Simulation summary

When orthorhombic La2Pd2Au intermetallic (#65) is calculated with DFT-r2SCAN, the resistivity–mean free path product along the worst axis is 15.3 ×10⁻¹⁶ Ω m².
When hexagonal HfAgSi (hafnium silver silicide) (#187) is calculated with DFT-r2SCAN, the resistivity–mean free path product along the worst axis is 29.9 ×10⁻¹⁶ Ω m².
We ran DFT-r2SCAN on monoclinic Li3MnCr2Se6 (lithium manganese chromium selenide) (#12) and found that its resistivity–mean free path product along the worst axis is 87.6 ×10⁻¹⁶ Ω m² and its charge-current spin polarization P_j is 100 %.
We ran DFT-r2SCAN on HoMo6S8 (R-3) and found that its resistivity–mean free path product along the worst axis is 99.3 ×10⁻¹⁶ Ω m².
We ran DFT-r2SCAN on orthorhombic YMgInGa intermetallic (#47) and found that its resistivity–mean free path product along the worst axis is 17.1 ×10⁻¹⁶ Ω m².
We ran DFT-r2SCAN on Mn4Al3 (C2/m) and found that its resistivity–mean free path product along the worst axis is 24.7 ×10⁻¹⁶ Ω m².
We ran DFT-r2SCAN on monoclinic MgIn4Sn intermetallic (#15) and found that its resistivity–mean free path product along the worst axis is 12.9 ×10⁻¹⁶ Ω m².
When monoclinic Zr2NbC2 (zirconium niobium carbide) (#12) is calculated with DFT-r2SCAN, the resistivity–mean free path product along the worst axis is 20.2 ×10⁻¹⁶ Ω m².
We ran r²SCAN+rVV10 on monoclinic AgPSe3 (#14) and found that its resistivity–mean free path product along the worst axis is 466 ×10⁻¹⁶ Ω m².
We ran DFT-r2SCAN on tetragonal La2NiAgC (lanthanum nickel silver carbide) (#123) and found that its resistivity–mean free path product along the worst axis is 18.0 ×10⁻¹⁶ Ω m².
When Y2AsSe (I41/amd) is calculated with DFT-r2SCAN, the resistivity–mean free path product along the worst axis is 22.0 ×10⁻¹⁶ Ω m².
We ran DFT-r2SCAN on tetragonal Li2PtAu5 intermetallic (#139) and found that its resistivity–mean free path product along the worst axis is 14.5 ×10⁻¹⁶ Ω m².
When MoNi2Rh6 (C2/m) is calculated with DFT-r2SCAN, the resistivity–mean free path product along the worst axis is 10.2 ×10⁻¹⁶ Ω m² and the charge-current spin polarization P_j is -8 %.
We ran r²SCAN+rVV10 on AgAl2Se4 (I-4) and found that its resistivity–mean free path product along the worst axis is 84.4 ×10⁻¹⁶ Ω m² and its charge-current spin polarization P_j is -56 %.
When trigonal Zr2CuAu3Al2 intermetallic (#156) is calculated with DFT-r2SCAN, the resistivity–mean free path product along the worst axis is 22.5 ×10⁻¹⁶ Ω m².
When tetragonal Sc4Co3In intermetallic (#123) is calculated with DFT-r2SCAN, the resistivity–mean free path product along the worst axis is 41.1 ×10⁻¹⁶ Ω m² and the charge-current spin polarization P_j is 79 %.
We ran DFT-r2SCAN on orthorhombic Sc7Pd2Te2 (scandium palladium telluride) (#44) and found that its resistivity–mean free path product along the worst axis is 139 ×10⁻¹⁶ Ω m² and its charge-current spin polarization P_j is 15 %.
We ran DFT-r2SCAN on Y6P2TeSe3 (C2/m) and found that its resistivity–mean free path product along the worst axis is 64.5 ×10⁻¹⁶ Ω m².
When orthorhombic Ba2AgAu2 intermetallic (#71) is calculated with DFT-r2SCAN, the resistivity–mean free path product along the worst axis is 26.9 ×10⁻¹⁶ Ω m².
We ran DFT-r2SCAN on monoclinic Ca2GaRhO6 (calcium gallium rhodium oxide) (#14) and found that its resistivity–mean free path product along the worst axis is 59.5 ×10⁻¹⁶ Ω m² and its charge-current spin polarization P_j is -100 %.
We ran DFT-r2SCAN on trigonal Lu3As2Se (#164) and found that its resistivity–mean free path product along the worst axis is 33.0 ×10⁻¹⁶ Ω m².
When tetragonal Hf2Ni2Cu intermetallic (#127) is calculated with DFT-r2SCAN, the resistivity–mean free path product along the worst axis is 14.6 ×10⁻¹⁶ Ω m².
We ran DFT-r2SCAN on orthorhombic MnAl intermetallic (#62) and found that its resistivity–mean free path product along the worst axis is 19.4 ×10⁻¹⁶ Ω m² and its charge-current spin polarization P_j is 61 %.
We ran r²SCAN+rVV10 on MnSnTe2 (R-3m) and found that its resistivity–mean free path product along the worst axis is 373 ×10⁻¹⁶ Ω m².
We ran r²SCAN+U on tetragonal Ca2NiO4 (calcium nickel oxide) (#139) and found that its resistivity–mean free path product along the worst axis is 26.4 ×10⁻¹⁶ Ω m² and its charge-current spin polarization P_j is 100 %.
When Ca6Ag5Al (Immm) is calculated with DFT-r2SCAN, the resistivity–mean free path product along the worst axis is 19.0 ×10⁻¹⁶ Ω m².
We ran DFT-r2SCAN on tetragonal YCoC (yttrium cobalt carbide) (#123) and found that its resistivity–mean free path product along the worst axis is 54.2 ×10⁻¹⁶ Ω m².
We ran DFT-r2SCAN on hexagonal Ti5Sb3P (#193) and found that its resistivity–mean free path product along the worst axis is 21.1 ×10⁻¹⁶ Ω m².
We ran DFT-r2SCAN on tetragonal CaSc3Pd4 intermetallic (#123) and found that its resistivity–mean free path product along the worst axis is 15.3 ×10⁻¹⁶ Ω m².
We ran DFT-r2SCAN on hexagonal LaNiPdGa intermetallic (#187) and found that its resistivity–mean free path product along the worst axis is 17.2 ×10⁻¹⁶ Ω m².
When tetragonal Pd4Zn2GaSn intermetallic (#123) is calculated with DFT-r2SCAN, the resistivity–mean free path product along the worst axis is 9.53 ×10⁻¹⁶ Ω m².
We ran DFT-r2SCAN on sudburyite (PdSb) and found that its resistivity–mean free path product along the worst axis is 10.4 ×10⁻¹⁶ Ω m².